An O atom (bonded to 1 Ga and 2 Zn; to 1 In, 1 Ga and 1 Zn without the defect; 2.91 Å from the defect) at an O vacancy holding one H (charge -1; as H on metal; the missing O was bonded to 1 Ga and 2 Zn; nearest metals Ga at 1.8 Å, Zn at 2.1 Å, In at 2.5 Å, Zn at 3.0 Å and Zn at 3.4 Å) in InGaZnO₄ in the amorphous phase was studied in LAK on r²SCAN geometries (remark: such values missed their lab check; a learned potential made the glass; metals trap two of the electrons, and in HSE06 such forms are almost never as stable as charge +1; includes a lasting rearrangement of the glass), where its oxygen-17 quadrupolar coupling C_Q equals 4.87 MHz.